[r2SCAN+rVV10] low-cristobalite SiO2(101) (single-silanol coverage: 4.9 nm⁻²), band of the In-O stretch of OH bonded to In (one mode per cell) at the reacting site after the step In-O-H* + HfCl4 → In-O-HfCl3* + HCl (earlier: InMe3 binds at O-H and loses Me as CH4, then H2O replaces the grafted group's Me with OH, releasing CH4 (twice)), 1.6 nm² per periodic cell (remark: such values missed their lab check in r2SCAN+rVV10; the product may have lower forms): harmonic frequency ω = 574 cm⁻¹, harmonic frequency of the deuterated isotopologue (D replacing H) = 544 cm⁻¹